DFT results

B$_2$P$_2$Rb$_2$S$_9$ (No. 31) by r2SCAN+rVV10 → calculated band gap 2.77 eV
Bi$_3$Ge$_3$La$_{10}$ (No. 189) by r2SCAN meta-GGA → net spin magnetisation including spin-orbit coupling 4.73 μB per formula unit
MgS$_5$Y$_4$ (No. 87) by r2SCAN meta-GGA → formation energy -2.10 eV atom⁻¹
Ga$_8$Mg$_3$Sr$_3$ (No. 71) by r2SCAN meta-GGA → B$_0$ 50 GPa
AuCsF$_3$ (No. 12) by r2SCAN meta-GGA → formation energy -1.91 eV atom⁻¹
CdCl$_3$FK$_2$ (No. 71) by r2SCAN+rVV10 → average Bader volume of K 21.7 Å3, average Bader volume of Cd 14.5 Å3, average Bader volume of Cl 34.0 Å3, average Bader volume of F 16.7 Å3
Ag$_6$GeMg (No. 123) by r2SCAN meta-GGA → shortest Ag–Ag distance 2.88 angstrom, NN Ag–Ge separation 2.89 angstrom, NN Mg–Ag separation 2.89 angstrom
IrLa$_4$Pd$_2$ (No. 12) by r2SCAN meta-GGA → imaginary dielectric function ε$_2$ (interband only) at 3 eV 12, imaginary dielectric function ε$_2$ (interband only) at 5 eV 8.0
Au$_2$Sb$_3$ (No. 166) by r2SCAN+rVV10 → Re ε$_r$ at 633 nm wavelength -37, ε$_2$ at 633 nm 23
Cl$_7$Rb$_3$U (No. 8) by r2SCAN+U → m$_e$* (DOS) 17 m_0, 300 K effective density of conduction-band states N$_C$ 1.7e+21 cm^-3, energy separation to the next conduction band of the same spin 0.18 eV, spin splitting between the conduction band edges 1.04 eV, hole effective mass m$_p$* 49 m_0, hole density-of-states effective mass 12 m_0
Ge$_2$Mg$_2$Ni$_3$ (No. 160) by r2SCAN meta-GGA → average Bader volume of Mg 5.3 Å3, average Bader volume of Ni 15.3 Å3, average Bader volume of Ge 20.2 Å3
GeNi$_9$Zn$_2$ (No. 123) by r2SCAN meta-GGA → volume magnetization μ$_{0M}$ 0.30 T, spin polarization P at the Fermi energy -61 %